C10H4Bi2S2 (space group P21/c)
functional: r²SCAN+D3(BJ)+SOC
density of states N(E) averaged over approximately E_F ± 0.4 eV: 0.091 states/eV per atom

Sr2PdGa3 (space group P-6m2)
functional: PBEsol+DMFT
largest screened d-shell local moment in the paramagnetic phase: 0.021 Bohr magnetons
largest instantaneous d-shell moment m_inst: 0.612 Bohr magnetons
effective mass enhancement: 1.002

SrHfSb (space group I4/mmm)
functional: SevenNet-l3i5 (machine-learned potential)
single-crystal elastic constant C44: 21.03 GPa
isotropic Poisson ratio (VRH): 0.283
speed of sound (longitudinal, polycrystalline): 3.196 km/s
polycrystalline transverse sound velocity: 1.758 km/s
Debye temperature Θ_D from the average sound velocity: 189.3 K

Y2RuZnC (space group P4/mmm), +2% biaxial (100) strain at constant perpendicular cell length
functional: hybrid DFT (HSE06)
density of states N(E) averaged over approximately E_F ± 0.2 eV: 0.225 states/eV per atom
strain energy: 16.26 meV atom⁻¹
avg. in-plane stress (+ = tension): 6.548 GPa

Cu2ZnPbS4 (space group P-42m)
functional: PET-OMAD-S (machine-learned potential)
ΔH_f: -0.38 eV/atom

ordered TiGa0.75Al0.25 (space group Pmm2)
functional: DFT-PBEsol
remark: without LO-TO splitting
highest phonon wavenumber at q = 0 (without LO–TO splitting): 400 cm-1

Zr4Te5S (space group C2/m), +1.5% biaxial strain in the (010) plane
functional: DFT-PBEsol
strain energy: 4.381 meV atom⁻¹
avg. in-plane stress (+ = tension): 1.826 GPa

CaRuC (space group P4/nmm)
functional: hybrid DFT (HSE06)
bulk modulus B_0: 65 GPa